CaAu2GeS2Se2 (C2), +2.4% biaxial strain in the (100) plane | r²SCAN | calculated energy band gap: 1.25 eV
Mn4Co5 (I4/mmm) | HSE06 | calculated energy band gap: 0.00 eV
BaPdCuGa (R3m) | HSE06 | calculated energy band gap: 0.00 eV
ordered InTe0.5S0.5 (Ima2), (001) biaxial strain, ε = +2.4% | rev-vdW-DF2 (remark: doubtful: the gap is so narrow that the bands may be crossed or inverted) | calculated energy band gap: 0.11 eV
SnGeSi4N8 (Pm), -0.5% strain applied along the [100] axis | mBJ | calculated energy band gap: 4.00 eV
strontium titanium hafnium oxide (SrTi2HfO6) (P4/mmm), external pressure of 6 GPa | LDA | calculated energy band gap: 0.00 eV
CaRuCuSi2 (I-4m2) | HSE06 | calculated energy band gap: 0.00 eV
magnesium cadmium scandium nitride (MgCdScN) (R3m) | HISS | calculated energy band gap: 0.00 eV
manganese cobalt germanide (MnCoGe) (P63/mmc), -0.75% strain applied along the [11-20] axis | PBEsol+DMFT | calculated energy band gap: 0.00 eV
tantalum tin oxide (Ta2SnO6) (C2/m), -2.4% biaxial (001) strain at constant perpendicular cell length | HSE06 | calculated energy band gap: 2.93 eV
body-centered cubic molybdenum, (111) biaxial strain, ε = -2.25% | r2SCAN-L | calculated energy band gap: 0.00 eV; vs experiment: unstrained Mo (Im-3m): band gap = 0 eV (a metal, no gap)
ordered Ga0.8Al0.2P (I-4m2), external pressure of 6 GPa | HSE06 | calculated energy band gap: 2.16 eV
CsCl-type VRu, -1.2% strain applied along the [111] axis | r²SCAN | calculated energy band gap: 0.00 eV; vs experiment: unstrained VRu (CsCl type, Pm-3m): band gap = 0 eV (a metal, no gap)
KAuS2O8 (P-1) | WC | calculated energy band gap: 1.94 eV
Fe2PtNi4 (Imm2) | r²SCAN | calculated energy band gap: 0.00 eV
C8H10FNO (P-1) | mTASK | calculated energy band gap: 3.92 eV
TiTe (P-6m2), on the lattice of ZrTe | OFR2 | calculated energy band gap: 0.00 eV
MoNbSe2Te2 (P3m1) | HISS | calculated energy band gap: 0.00 eV
orthorhombic molybdenum monoboride | MVS | calculated energy band gap: 0.00 eV; vs experiment: band gap = 0 eV (β, metallic, no gap)
yttrium gallium germanide (YGaGe) (P63/mmc) | sX-LDA | calculated energy band gap: 0.00 eV
Zn2P2O7 (dizinc pyrophosphate) (P21/c) | HSEsol | calculated energy band gap: 5.86 eV
PbCd2SeTe2 (P3m1), external pressure of 1 GPa | LC-ωPBE | calculated energy band gap: 4.98 eV
C10CdMn2O10 (P-1) | HSE06 | calculated energy band gap: 3.94 eV
intermetallic MgY2 (I4/mmm) | HSE06 | calculated energy band gap: 0.00 eV